DFT results

We ran r2SCAN on P<sub>N</sub> in CaHfN<sub>2</sub> [R-3m] (1-in-14 replacement) and found that its lattice constant a is 3.322 Å, its lattice constant c is 17.00 Å, its mean distance from the doped site to its 6 nearest neighbours is 2.538 Å and its change in volume per atom is 4.211 %.

When Ag<sub>Sn</sub> in MnCo<sub>2</sub>Sn [Fm-3m] (1-in-8 replacement) is calculated with PBEsol, the lattice constant a is 5.883 Å, the mean distance from the doped site to its 8 nearest neighbours is 2.571 Å and the change in volume per atom is -0.864 %.

We ran r2SCAN on Al<sub>Si</sub> (site 10 of 10) in Sn<sub>2</sub>Si<sub>5</sub> [P1] (1-in-20 replacement) and found that its lattice constant a is 4.022 Å, its lattice constant b is 9.204 Å, its lattice constant c is 10.07 Å, its mean distance from the doped site to its 4 nearest neighbours is 2.457 Å and its change in volume per atom is 0.891 %.

When a (110) film of Cs2Rh2NiS4 (about 8 Å thick (on the ordered crystal's own axes)) is calculated with PBEsol, the lattice constant a is 5.889 Å, the lattice constant b is 14.81 Å, the mean distance to the nearest neighbour is 2.488 Å and the height between the outermost atoms is 6.287 Å.